First-principles data

ordered Cd0.6Hg0.4S0.2Te0.8 (space group R3m, #160), (11-20) surface plane, 4.5 Å thin film; HSE06; IP: 5.79 eV
MgSSe2Zn2 (space group I-4m2, #119), (100) surface plane, 9.9 Å thin film; r2SCAN-L; IP: 5.98 eV
Mg3Pb4Se7 (space group C2/m), (110) surface, 8.0 Å film; HSE12; IP: 5.58 eV
F6PdTl2 (space group Fm-3m, #225), (110) surface plane, 9.0 Å thin film; HSE06; IP: 8.47 eV
rhombohedral CrCl3 (space group R-3), sheet, 2 layers; vdW-DF-cx; IP: 6.60 eV
AgBSe2, film, in (110) orientation,, around 8 Å in thickness, indices relative to the ordered structure's axes, outermost Se exchanged for Te; sX-LDA; IP: 5.80 eV
6H-I2Pb, nanosheet, 1L nanosheet; rev-vdW-DF2; IP: 6.51 eV
InSbSe3 (space group P3m1, #156), nanosheet, 1L nanosheet; r2SCAN+D3(BJ) (remark: doubtful); IP: 5.44 eV
BCuHg2S4 (space group I-4, #82), (100) surface plane, 10.9 Å thin film; HSE12+SOC; IP: 6.43 eV
AsCa2GaGe (space group P21/m, #11), (010) surface plane, 8.3 Å thin film; r2SCAN+D3(BJ); IP: 3.80 eV
PbSnTe2, film, in (11-20) orientation,, slab thickness ca. 9 Å, Miller indices {110} referred to the underlying cubic lattice; PBEsol; IP: 4.52 eV
AgBi2ClSe3 (space group P21/m, #11), (010) surface plane, 8.2 Å thin film; HSE06; IP: 5.63 eV